According to PBE, HfWTi2O8 in Cmm2 has a density of states within about 0.4 eV of the Fermi level of 0.394 states/eV per atom, a spin polarisation near the Fermi level of 34.56 % and a largest spin moment on one atom of 0.624 μB.